[SevenNet-l3i5 (machine-learned potential)] BiNO4 (No. 141): atomic volume = 12.7 Å³/atom
[PBEsol+D3(BJ)] Ga4C (No. 215): atomic volume = 15.4 Å³/atom